Calculated properties

reduced-density amorphous InGaZnO4 (ρ = 4.75 g cm⁻³), O atom (bonded to 2 In, 1 Ga and 1 Zn; 3.56 Å from the defect) at interstitial H (charge -1; as a hydroxyl; nearest metals Zn at 2.4 Å, In at 2.7 Å, In at 2.8 Å, Zn at 2.9 Å and In at 2.9 Å) by r2SCAN (remark: not checked against measurements; a learned potential made the glass; metals trap two of the electrons, and in HSE06 such forms are almost never as stable as charge +1; includes a lasting rearrangement of the glass; without the cell's charged background, about 0.2 eV higher per unit of positive charge; with the core hole its sign may differ) → initial-state chemical shift of the O 1s binding energy from its mean in the defect-free film 0.80 eV, initial-state O 1s core-level shift (CLS) from the same atom's binding energy in the pristine structure 0.08 eV
non-crystalline In–Ga–Zn oxide with [In]:[Ga]:[Zn] = 4:2:3, Zn atom (bonded to 4 O; 2.01 Å from the defect) at an O vacancy holding one H (charge +1; as H on metal; the missing O was bonded to 1 In, 1 Ga and 1 Zn; nearest metals Ga at 2.0 Å, Zn at 2.0 Å, In at 2.2 Å, In at 3.2 Å and In at 3.3 Å) by r2SCAN (remark: such values missed their lab check; a learned potential made the glass; includes a lasting rearrangement of the glass) → electric quadrupole interaction constant C_Q(⁶⁷Zn) 36.0 MHz, EFG asymmetry parameter η 0.40
reaction Ir(MeCp)(cod)* → Ir(cyclo[CCH2CH2CHCHCH2CH2CH])(MeCp)* + H* on Ir(111) precovered with 1.2 (MeCp) per nm², 1.61 nm² cell, cod: 1,5-cyclooctadiene by harmonic transition-state theory on RPBE//rev-vdW-DF2 (remark: the barrier may be too high, as the path starts above the reactants' lowest state; any barrier to entering the layer is left out; may be too fast, as any rise to the separated fragments isn't counted) → log10(s_r) at 300 °C, with s_r the reactive sticking coefficient without blocking by the layer -30.4
a-In-Ga-Zn-O (In:Ga:Zn = 2:1:1) containing an F_i defect, charge -1, as a fluoride ion, with F bonded to In at 2.17 Å, Zn at 2.46 Å, In at 2.48 Å, In at 2.56 Å by r2SCAN (remark: a learned potential made the glass) → highest harmonic wavenumber of the defect with the host atoms frozen 328 cm^-1, Bader partial charge on that fluorine -0.81 e
amorphous In-Zn-O with In:Zn = 1:5, Zn atom (neighbours O at 1.93, 1.94, 2.00 and 2.05 Å; nearest metal Zn at 2.85 Å; 2.49 Å from the defect) at interstitial H (charge +1; as a hydroxyl; nearest metals Zn at 2.5 Å, Zn at 2.5 Å, Zn at 2.6 Å, Zn at 2.7 Å and Zn at 2.8 Å) by r2SCAN (remark: such values missed their lab check; a learned potential made the glass; includes a lasting rearrangement of the glass; the sign means little, as η is near 1) → electric quadrupole interaction constant C_Q(⁶⁷Zn) 14.4 MHz, EFG asymmetry parameter η 0.91
O vacancy in the vicinity of the a-Al2O3/a-ZrO2 interface, 0.1 Å into the amorphous Al2O3 from interface 1, total charge 0, reaction: the O vacancy + H2 → 2 H on its cations by r2SCAN (remark: one path at one site in one model; the start was held apart, and is no minimum; the H2 is bound to the site; a doubtful saddle; no saddle lies above both ends; only H's modes are counted; not checked against measurements) → zero-point energy correction to the forward activation energy, with hydrogen 0.000 eV, zero-point energy contribution to the forward reaction barrier for deuterium 0.000 eV, zero-point contribution to the barrier of the back reaction with hydrogen 0.068 eV, zero-point vibrational energy correction to the reverse activation barrier, deuterium isotope 0.048 eV, reaction ZPE change, products minus reactants, with ¹H -0.068 eV, zero-point energy contribution to ΔE of reaction, with deuterium -0.048 eV
bare Si(100) slab with buckled Si–Si dimers in p(2×2) periodicity, reaction SiCl4 → SiCl3* + Cl*, 1.18 nm² cell by HSE06-D3(BJ)//r2SCAN+rVV10 (remark: r2SCAN+rVV10 missed its lab check on barriers; a lower path may exist; the path was followed in a higher electronic state) → reaction barrier from the adsorbed state 0.34 eV, apparent activation energy relative to the separated reactants -0.28 eV
clean (110) surface of molybdenum, inhibitor layer of acetic acid (bound by AcOH → C2H3O* + O* + ½ H2), 1.54 nm² cell by RPBE//r2SCAN+rVV10 (remark: r2SCAN+rVV10 missed its lab check on layers' densities and losses; the first product reacted further) → saturation uptake per unit area, until sites run out or further molecules gain over 1.7 eV less than the first 3.9 molecules per nm²
gas-phase reaction MoCl5 + Si(OH)(NH2)3 → Mo(OSi(NH2)3)Cl4 + HCl, second reactant: a molecular model of a silanol on nitride; surface modeled: silicon nitride by ωB97M-V//ωB97X-D3(BJ) (remark: not checked against measurements) → Δ_rH(298 K) -72.5 kJ mol⁻¹, free enthalpy of reaction Δ_rG at 100 °C and 1 bar -64.0 kJ mol⁻¹, free enthalpy of reaction Δ_rG at 200 °C and 1 bar -60.5 kJ mol⁻¹, free enthalpy of reaction Δ_rG at 300 °C and 1 bar -56.8 kJ mol⁻¹, free enthalpy of reaction Δ_rG at 400 °C and 1 bar -53.1 kJ mol⁻¹
Cl_O in amorphous In-Ga-Zn-O (In:Ga:Zn = 1:1:4), charge +1, as a chloride ion, with Cl bonded to Zn at 2.36 Å, Zn at 2.44 Å, Zn at 2.62 Å, Zn at 2.62 Å by r2SCAN (remark: a learned potential made the glass) → highest harmonic wavenumber of the defect with the host atoms frozen 242 cm^-1, Bader partial charge on that chlorine -0.67 e
the gas-phase dissociative electron attachment e⁻ + PO2H → P(O)H⁻ + O by B2GP-PLYP-D3(BJ)//ωB97X-D3(BJ) (remark: not checked against measurements) → thermochemical reaction threshold ΔE(0 K) 4.74 eV
bixbyite indium(III) oxide in Ia-3, Er atom occupying an In lattice site, 1 × 10²⁰ cm⁻³ neutral defects on C2 indium sites by r2SCAN + T-matrix and Boltzmann transport (remark: this method missed its lab check) → lattice thermal conductivity at 300 K with defect scattering from the mass difference only 13.0 W m⁻¹ K⁻¹, LTC at 300 K with the defect modelled solely by changes in interatomic force constants 13.3 W m⁻¹ K⁻¹
OH-terminated amorphous HfO2 (6.7 OH nm⁻²), reaction Hf(NEtMe)4 → HfC12H32N4(H)* (in which the surface's O-H bond parts, with what it took from the surface in brackets; Hf(NEtMe)4 = tetrakis(ethylmethylamido)hafnium) at a full inhibitor layer of acetylacetone (enol) (bound by Hacac + OH* → C5H7O2* + H2O; 3.3 per nm²), 1.19 nm² cell by r2SCAN+rVV10 (remark: one patch of a glass that a learned potential made) → d(N–H) of the reacting pair at the TS 1.14 Å, d(O–H) of the reacting pair at the TS 1.41 Å, d(Hf–O) of the reacting pair at the TS 4.62 Å
AlN in P6_3mc, periodically ordered alloy containing 1 Mg_Al per 8 Al lattice sites, wurtzite structure, neutral Al7MgN8 cell of symmetry P3m1, in shear on (10-10) along [-12-10], other stresses relaxed by r2SCAN → d(Al–N) of the most stretched bond at shear strain γ = 17.5% 1.936 Å, d(Al–N) of the most stretched bond at shear strain γ = 21% 1.936 Å, d(Al–N) of the most stretched bond at shear strain γ = 22.8% 1.933 Å, d(Al–N) of the most stretched bond at shear strain γ = 24.5% 1.926 Å
diffusion of the Ni vacancy in bulk MnP-type NiSi by RPBE (remark: not checked against measurements) → energy barrier for migration 1.83 eV
cleavage of the Si–O bond in Si(OSiH3)2(CH3)-OSiH3, a molecular model of low-k organosilicate glass, by the H2F3⁻ ion in water, 3 further explicit waters, etchant at 1 mol/L, associative path by ωB97M-V/C-PCM//B3LYP-D4 (remark: this method missed its lab check; in ωB97M-V/SMD it lies below a neighboring minimum, so is no barrier from that side) → Gibbs free energy of TS2 (Si–O bond cleavage with 2 H transfers) relative to the separated reactants at 25 °C 68.2 kJ mol⁻¹